Simulation summary

BaHfO₆SrTi (P4/nmm) | DFT (PBEsol) | lowest optical-branch frequency at the BZ center (negative for an imaginary mode): -231.7 cm^-1
CrN₃TiW (P3̄m1) | PET-OMat-S (machine-learned potential) | G_Hill: 87.57 GPa | VRH Young's modulus: 238.4 GPa | C11: 435.9 GPa | C12: 191.8 GPa | C13: 237.3 GPa | C33: 375.1 GPa
MgY4ScRu2 (R-3m) | optB88-vdW | N(E) within ~0.2 eV of EF: 1.027 states/eV per atom
ScTiO3 (R3m) | AM05 (remark: doubtful: it includes the strain energy of another functional's geometry) | E_form: -3.05 eV per atom
Mo4AlS8 (F-43m), +1.5% biaxial strain in the (001) plane, other dimensions held | DFT-LDA | calculated E_gap: 0.00 eV
SnSiO4 (P21) | DFT (PBE) | density ρ: 3.523 g/cm^3 | mean distance to the closest neighbouring atom: 1.745 Å | lattice parameter a: 5.297 Å | lattice parameter b: 4.845 Å | c lattice constant: 7.744 Å | conventional-cell β: 90.05 °
Au₃CuIn₂ (P6̄m2), 12 GPa | DFT (r2SCAN) | calculated E_gap: 0.00 eV
Co₃FeNi₄ (P2/m) | WC | calculated E_gap: 0.00 eV
TaW2N3 (I4/mmm) | DFT (PBE) | calculated E_gap: 0.00 eV
Ge2ZrTiO6 (Fm-3m) | GW (G0W0@PBE) | calculated E_gap: 1.70 eV
Cd₆S₂Se₃Te (P31m) | MACE-MPA-0 (machine-learned potential) | G_Hill: 14.03 GPa | VRH Young's modulus: 37.83 GPa | C11: 60.66 GPa | C12: 34.64 GPa | C13: 27.91 GPa | C33: 72.51 GPa
Bi₇Sb (R3m), +1% axial strain in the [0001] direction | BLYP (remark: doubtful: it relaxed to a cell whose proportions differ from the given one's by over 8%) | volume per atom: 42.5 Å^3/atom
F₃ISn₂ (Cmcm), +1% axial strain in the [100] direction | RPBE | calculated E_gap: 2.40 eV
In₂Ni₃Sb₂ (C2/m) | DFT (PBE) | distance from nickel to the closest atom in its first coordination shell: 2.623 Å | maximum first-shell Ni–neighbour separation r_max: 2.770 Å
HfO₄Zr (P4̄m2), +1% axial strain in the [110] direction | SevenNet-0 (machine-learned potential) | E(ε) − E(0): 1.367 meV/atom | σ_uniaxial (tensile > 0): 3.826 GPa
PtCu2 (P-3m1) | PET-OMat-S (machine-learned potential) | lowest optical-branch frequency at the BZ center (negative for an imaginary mode): 80.47 cm^-1